First-principles data

ordered GaTe0.5Se0.5 [R3m, #160], (0001) biaxial strain, ε = -1.5% by rev-vdW-DF2 -> V/N 27.2 Å³/atom
HfZr2Au [P4/mmm, #123] by DFT (PBEsol) -> V/N 20.6 Å³/atom
ordered Mg0.5Zn0.5O [R3m, #160], at p = 4 GPa by r²SCAN-L -> V/N 11.5 Å³/atom
SrMg2CuGa [I4mm, #107] by DFT (PBEsol) -> V/N 22.6 Å³/atom